DFT results

tetragonal MgBeZn₂Se₄ (I4̄2m) was studied in MACE-MPA-0 (machine-learned potential), where its Hill shear modulus equals 27.08 GPa, its E_VRH equals 70.35 GPa, its C11 equals 85.50 GPa, its C12 equals 46.70 GPa, its C13 equals 46.85 GPa and its C33 equals 74.17 GPa.
Within r²SCAN, L12-ordered AgCu₃ (with the lattice vectors of PdCu₃) is found to have a Hill shear modulus of 56.65 GPa, an E_VRH of 153.7 GPa, a C11 of 217.5 GPa, a C12 of 159.6 GPa, a C44 of 88.56 GPa and a Poisson's ratio (Voigt–Reuss–Hill average) of 0.357.
hexagonal TiV₂AlC₂ (P6₃/mmc) was studied in MACE-MPA-0 (machine-learned potential), where its Hill shear modulus equals 134.5 GPa, its E_VRH equals 332.9 GPa, its C11 equals 389.3 GPa, its C12 equals 112.7 GPa, its C13 equals 137.9 GPa and its C33 equals 345.2 GPa.
Within MACE-MPA-0 (machine-learned potential), monoclinic UV₂O₆ (C2/m) is found to have a Hill shear modulus of 46.17 GPa, an E_VRH of 125.8 GPa, a Poisson's ratio (Voigt–Reuss–Hill average) of 0.363, a polycrystalline longitudinal sound velocity of 5.752 km/s, a polycrystalline shear wave velocity of 2.671 km/s and a Debye characteristic temperature from elastic data of 386.6 K.